At the PBEsol on HSE06 geometries level, the model's 6 In atoms bonded to five O in the amorphous InGaZn4O7 in a stack of a-HfO₂ on a-InGaZn₄O₇ (remark: atoms' shifts narrowly missed their lab check; one small model of the interface) shows an average initial-state indium 3d core-level binding energy shift with respect to the mean line position within the amorphous InGaZn₄O₇ of 0.01 eV, a minimum initial-state In 3d core-level shift relative to the mean line inside the amorphous InGaZn₄O₇ of -0.22 eV and a highest initial-state In 3d CLS from the average line in the interior of the amorphous InGaZn₄O₇ of 0.21 eV.
At the PBEsol on HSE06 geometries level, the model's 24 In atoms bonded to four As in the In0.5Ga0.5As in a stack of fully strained In₀.₅Ga₀.₅As epilayer on InP(001) (remark: atoms' shifts narrowly missed their lab check; one small model of the interface; the alloy is an ordered stand-in) shows an avg. initial-state In 3d CLS vs. mean BE in the In₀.₅Ga₀.₅As interior of 0.00 eV, a minimum initial-state In 3d core-level shift relative to the mean line inside the In₀.₅Ga₀.₅As of -0.01 eV and a highest initial-state contribution to the In 3d XPS shift from the mean line inside the In₀.₅Ga₀.₅As of 0.01 eV.